Computed values

crystal	case	method	remark	result
beta-carborundum	Fe(Si) center, energetically preferred configuration in each charge state	DFT (r2SCAN)	the spin is unsure; not checked against measurements	trace of the relaxation volume tensor for q = +1, EF at the VBM 0.1 Å³; relaxation volume ΔV_rel of the +1 charge state, Fermi energy at the conduction band edge -0.3 Å³; minimum dE_f/dε over defect orientations for biaxial tensile strain in the (001) plane, q = +1, EF at the VBM -11 meV/%; (dE_f/dε_∥)_max over orientations, (001) biaxial strain, tension positive, q = +1, EF = E_VBM 15 meV/%; strain derivative of the defect formation energy for uniaxial stress along [110] (tensile strain positive), charge state +1, EF at the VBM, minimum over defect orientations -6 meV/%; formation energy change per unit tensile strain under [110] uniaxial stress, highest value over orientations, q = +1, EF at the valence band maximum 8 meV/%
diamond cubic elemental silicon	N(Si)–As(Si) center, energetically preferred configuration in each charge state	DD-r2SCAN	-	Ω_rel at q = 0 -18.6 Å³; formation energy sensitivity to equibiaxial tensile strain in the (001) plane for the defect with charge 0, ∂E_form/∂ε 146 meV/%; lowest slope of formation energy vs. tensile strain among defect orientations, uniaxial stress along [110], charge 0 -17 meV/%; highest slope of formation energy vs. tensile strain among defect orientations, uniaxial stress along [110], charge 0 153 meV/%
baddeleyite-type hafnium(IV) oxide	Ti(Hf)–N(O) center, energetically preferred configuration in each charge state	DFT (r2SCAN)	not checked against measurements	trace of the relaxation volume tensor for q = +3, EF at the VBM -0.5 Å³; relaxation volume ΔV_rel of the +3 charge state, Fermi energy at the conduction band edge 2.1 Å³; ∂E^f/∂ε_biax, (001) plane, tensile ε > 0, q = +3, EF = VBM 34 meV/%; strain sensitivity of the charged-state formation energy at the VBM, q = +3, uniaxial tensile stress along [100], signed per unit tensile strain 43 meV/%